First-principles data

Formula; Space group; Theory; Result
orthorhombic LaSn₂Bi₃; Pmc2₁; r²SCAN+rVV10; "5d-projected local density of states at the Fermi level per eV per lanthanum atom 0.19; 4f-projected local density of states at the Fermi level per eV per lanthanum atom 0.053; 5s-projected local density of states at the Fermi level per eV per tin atom 0.054; 5p-projected local density of states at the Fermi level per eV per tin atom 0.11; 6s-projected local density of states at the Fermi level per eV per bismuth atom 0.011; 6p-projected local density of states at the Fermi level per eV per bismuth atom 0.24"
Sc9ZrAl2; P4/mmm; r²SCAN; "3d-projected local density of states at the Fermi level per eV per scandium atom 0.94; 4d-projected local density of states at the Fermi level per eV per zirconium atom 1.13; 3p-projected local density of states at the Fermi level per eV per aluminum atom 0.21"
orthorhombic Sc₃Pd₄Ge₄; Immm; r²SCAN; "3d-projected local density of states at the Fermi level per eV per scandium atom 0.83; 4d-projected local density of states at the Fermi level per eV per palladium atom 0.34; 4s-projected local density of states at the Fermi level per eV per germanium atom 0.019; 4p-projected local density of states at the Fermi level per eV per germanium atom 0.45"
tetragonal La₆AgIn; I4/mmm; r²SCAN; "5d-projected local density of states at the Fermi level per eV per lanthanum atom 0.98; 4f-projected local density of states at the Fermi level per eV per lanthanum atom 0.11; 4d-projected local density of states at the Fermi level per eV per silver atom 0.078; 5s-projected local density of states at the Fermi level per eV per indium atom 0.030; 5p-projected local density of states at the Fermi level per eV per indium atom 0.49"